Nb4Ni2C (Fd-3m): theory against experiment

Lattice constant a
- expt.: 11.62 Å (eta (filled Ti2Ni type))
- calculated, PBE: 11.73 Å